Calculated properties

[HSE] N occupying the oxygen site in underdense a-InGaZnO4 (ρ = 4.75 g cm⁻³), threefold O site in the pristine host, with Ga at 1.82 Å and In at 2.15 and 2.16 Å (remark: a learned potential made the glass; not checked against measurements, and a related check on crystals missed; one site in one model): incorporation energy of ½N2 into the O vacancy (initial charge 0, final charge -1, Fermi energy at the CBM, negative if exothermic) = 0.11 eV, incorporation energy of ½N2 into the O vacancy (initial charge +2, final charge -1, Fermi energy at the CBM, negative if exothermic) = -0.43 eV